Simulation summary

BeZnSnSiP4 (I-4)
functional: r²SCAN
density: 3.674 g/cm3
mean distance to the closest neighbouring atom: 2.281 angstrom
lattice parameter a: 5.367 angstrom
c: 10.83 angstrom
average distance from the Zn site to its 4 nearest neighbors: 2.345 angstrom

Li7P (Fm-3m)
functional: r²SCAN
density: 0.999 g/cm3
mean distance to the closest neighbouring atom: 2.859 angstrom
lattice parameter a: 8.088 angstrom
average distance from the Li site to its 12 nearest neighbors: 2.859 angstrom

YAg2In4 (P4/mmm)
functional: PET-MAD-S 1.6 (machine-learned potential)
incompressibility: 60 GPa

IrPtNiAl3 (P4mm)
functional: PBEsol+DMFT
largest screened d-shell local moment in the paramagnetic phase: 0.034 μ_B
instantaneous d-shell moment (maximum over sites): 0.919 μ_B
mass enhancement factor: 1.056

CaWO3 (R-3c)
functional: r²SCAN
electronic density of states near the Fermi level (within about 0.2 eV): 0.430 states/eV per atom

ZrAuCl6 (P-1), -3% biaxial strain parallel to (010), zero out-of-plane strain
functional: vdW-DF3-opt2
calculated band gap E_g: 0.00 eV

V2Cu3Pd3 (C222)
functional: HSE03
remark: not the ground state; doubtful
volume per atom: 14.1 Å³ per atom

CsAuZnSe2 (Cmme), strained +2.25% in shear between [001] and [100]
functional: PBEsol
remark: without LO-TO splitting
maximum zone-center phonon frequency (no LO-TO splitting): 230 cm-1

HfTi3Zr4N2 (Fmmm)
functional: MACE-MPA-0 (machine-learned potential)
heat of formation: -0.71 eV/atom

SrZn3Al (I4mm)
functional: optPBE-vdW
volume per atom: 21.4 Å³ per atom

HfPt2S3Se3 (Cm)
functional: HISS+SOC
calculated band gap E_g: 1.70 eV

RuNiGe (P4/nmm)
functional: HSE06
volume per atom: 13.1 Å³ per atom